First-principles data

wurtzite InN [P63mc], Mg on In's site, charge -1 by r2SCAN -> Mg displacement from the ideal lattice site 0.01 Å
monoclinic ZrO2 [P2_1/c], Mg_Zr center, net charge -2 e by r2SCAN -> Mg displacement from the ideal lattice site 0.11 Å
cubic C [Fd-3m], Mg_C center, defect charge +1, spin magnetic moment 3 μ_B by r2SCAN -> Mg displacement from the ideal lattice site 0.01 Å
corundum-type Ga2O3, Mg_Ga center, net charge -1 e by r2SCAN -> Mg displacement from the ideal lattice site 0.01 Å